rev-vdW-DF2//r2SCAN+rVV10 gives the reaction O-SiHCl2* + H → O-SiCl2* + H2 (hydrogen abstraction by a radical; following O-H* + SiHCl3 → O-SiHCl2* + HCl; the grafted Si is bonded to one O of the surface) on α-cristobalite SiO2(101) at a hydroxyl coverage of 4.9 nm⁻² (one OH per silanol Si) (calculated in a cell of 1.63 square nanometers) (remark: not checked against measurements; no other adsorption site was searched) an E(pre-reaction complex) − E(surface) − E(gas-phase reactant) of -0.03 eV.
rev-vdW-DF2//r2SCAN+rVV10 gives the reaction SiH2Cl2(g) → SiHCl2* + H* (dissociative adsorption; SiHCl2 goes to the Si adatom and H to the Si rest atom) at an adatom and the nearest rest atom (bare Si and bare Si) on clean Si(111)-(2×2) with adatoms (cell cross-section 1.54 nm² parallel to the surface) (remark: not checked against measurements) an adsorption energy before reaction, E(adsorbed) − E(separated) of -0.39 eV and an energy of the product relative to the separated reactants of -1.71 eV.